Computed values

Within HSE06 ΔSCF on r2SCAN geometries, Sb on N's site in wurtzite GaN in P63mc (charge 0, atom: Ga with 3 N at 1.94 Å and 1 Sb at 2.37 Å, 2.4 Å from the defect) (remark: such values missed their lab check, which had only other elements) is found to have a core-level Ga 2p binding-energy shift (relative to the perfect crystal) of -0.16 eV.